DFT results

amorphous InGaZnO4 (cooled at 270 K/ps), O atom (bonded to 1 In and 2 Ga; 2.46 Å from the defect) at interstitial H (charge -1; as H on metal; nearest metals Ga at 1.7 Å, In at 2.3 Å, Ga at 2.5 Å, Ga at 2.6 Å and Zn at 3.1 Å) / r2SCAN (remark: such values missed their lab check; a learned potential made the glass; usually not the lowest form at this charge) / quadrupole coupling C_Q of ¹⁷O 6.13 MHz / field-gradient asymmetry η 0.46